Calculated properties

N₂H₄(ads) → 2 NH₂(ads) on Rh(111) with 11.9 preadsorbed F atoms per nm², slab cell with a surface area of 1.01 nm² | rev-vdW-DF2 | d(N–N) at the saddle point for the bond being cleaved 1.94 Å | ν‡ (magnitude of the imaginary frequency, fixed slab) 528 1/cm | net adsorbate charge at the transition state from Bader analysis 0.38 e | ΔE_ZPE‡ for the forward reaction -0.14 eV
the reaction N2H4* → 2 NH2* on Ir(111) precovered with 3.1 acac per nm², 1.61 nm² cell, acac: acetylacetonate | rev-vdW-DF2 (remark: the layer has a lower arrangement that the search missed; the search may have missed a lower arrangement of the layer) | d(N–N) at the saddle point for the bond being cleaved 2.05 Å | ν‡ (magnitude of the imaginary frequency, fixed slab) 242 1/cm | net adsorbate charge at the transition state from Bader analysis -0.01 e | ΔE_ZPE‡ for the forward reaction -0.13 eV
reaction N2H4* → 2 NH2* on Ru(0001) precovered with 1.3 cod per nm², 1.59 nm² cell, cod: 1,5-cyclooctadiene | rev-vdW-DF2 | d(N–N) at the saddle point for the bond being cleaved 1.87 Å | ν‡ (magnitude of the imaginary frequency, fixed slab) 407 1/cm | net adsorbate charge at the transition state from Bader analysis -0.15 e | ΔE_ZPE‡ for the forward reaction -0.10 eV